First-principles data

RPBE on rescaled r2SCAN geometries run on Cu2Al3 (space group P-3m1), free-standing 2 nm thick (0001) film, 20 atomic layers, both faces Al-terminated and cut 0.95 Å above the next Cu layer (remark: this method missed its lab check on elements' work functions; run without spin, though it may be magnetic) finished: work function = 4.26 eV
r²SCAN run on In-Zn-O in the amorphous phase (In:Zn at. ratio 1:1), Zn atom (bonded to 4 O; 2.30 Å from the defect) at interstitial H (charge -1; as a hydroxyl; nearest metals Zn at 2.3 Å, In at 2.5 Å, Zn at 2.5 Å, Zn at 2.7 Å and In at 3.0 Å) (remark: such values missed their lab check; a learned potential made the glass; it may ionize in a larger cell; metals trap two of the electrons, and in HSE06 such forms are almost never as stable as charge +1; includes a lasting rearrangement of the glass) finished: nuclear quadrupole coupling constant C_Q of ⁶⁷Zn = -22.8 MHz, ηQ = 0.59
LAK on r2SCAN geometries run on amorphous In-Ga-Zn-O (In:Ga:Zn = 5:1:6), Zn atom (bonded to 3 O and 1 H; to 4 O without the defect; 1.92 Å from the defect) at an O vacancy holding two H (charge 0; as two H on metals; the missing O was bonded to 4 Zn; nearest metals Zn at 1.9 Å, Zn at 1.9 Å, Zn at 1.9 Å, Zn at 2.2 Å and Ga at 3.5 Å) (remark: such values missed their lab check; a learned potential made the glass) finished: nuclear quadrupole coupling constant C_Q of ⁶⁷Zn = 28.3 MHz
r2SCAN+rVV10 run on Hf0.5Zr0.5O2 + 6.25 at.% Sr (cation basis), orthorhombic Pbca, antipolar, with 3.12% of O sites empty to balance the dopant charge, clamped to the polar phase's (001) plane at 0% biaxial strain, in its own lowest orientation, one quasi-random Hf15Zr15Sr2O62 cell (remark: not checked against measurements) finished: ΔE relative to the polar Pca2_1 film = -21.5 meV per formula unit